[BEEF-vdW] orthorhombic GaIn5P4Sb2 [Pmm2, no. 25], -1.6% biaxial strain in the (010) plane: volume = 28.3 Å³ per atom
[HSE06 hybrid DFT] rhombohedral Al2As5B2Ga [R3m, no. 160], on the lattice of InAl2B2As5: theoretical smallest direct gap = 0.923 eV
[PET-OMat-S (machine-learned potential)] monoclinic B3Cr2Y2 [C2/m, no. 12]: shear modulus (Hill average) = 34.16 GPa, Young's modulus (Hill average) = 92.55 GPa, Poisson's ratio (Hill average) = 0.355, longitudinal speed of sound in a polycrystal = 5.590 km/s, transverse speed of sound in a polycrystal = 2.651 km/s, elastic Debye temperature = 357.4 K
[r2SCAN meta-GGA] hexagonal calcium oxide [P6_3mc, no. 186]: density = 2.611 g/cm³, mean distance to the nearest neighbour = 2.257 Å, lattice constant a = 3.747 Å, lattice constant c = 11.73 Å, mean distance from the Ca site to its 4 nearest neighbours = 2.264 Å [experiment: CaO (lime, cubic, Fm-3m): density = 3.4 g/cm³]